Computed values

At the DFT-PBE level, Hf2ZrTiO8 (Cm) (-2% biaxial strain in the (010) plane) shows a hole mass (harmonic mean over directions) of 2.668 m_e.